Computed values

According to vdW-DF-cx, the (110) surface of cubic lithium tetrafluoroaluminate (LiAlF₄) (#215) (5.9 Å film) has a surface energy of 0.50 J/m2.
At the DFT-PBEsol level, the (110) β-mercuric sulfide surface (#216) (12.5 Å film) shows a surface energy of 0.23 J/m2.
According to PW91, the (001) surface of magnesia (MgO) (8.5 Å film) (remark: doubtful: it includes the strain energy of another functional's geometry) has a surface energy of 0.90 J/m2. As measured, it has a surface energy of 1.15 J/m² (single crystal, (001) face, 298 K, in air, cleavage).
According to DFT-PBEsol, the (110) tetragonal Mn₂NiPd surface (#123) (6.1 Å film) has a surface energy of 1.89 J/m2.
At the DFT-r2SCAN level, the (110) tetragonal ordered Mg₀.₅Hg₀.₅S surface (#123) (10.9 Å film) shows a surface energy of 0.33 J/m2.
According to DFT-PBE, the (001) monoclinic AuPd surface (#10) (11.5 Å film) (remark: doubtful: it includes the strain energy of another functional's geometry) has a surface energy of 1.13 J/m2.
According to DFT-PBEsol, the (11-20) rhombohedral ordered ZnS₀.₅Te₀.₅ surface (#160) (4.0 Å film) has a surface energy of 0.24 J/m2.
At the optB88-vdW level, the (0001) alpha-quartz silicon dioxide surface (11.0 Å film) (remark: doubtful: it includes the strain energy of another functional's geometry) shows a surface energy of 2.40 J/m2. In the lab, SiO2 (quartz, P3121) shows a mean surface energy of 0.78 J/m² (powder).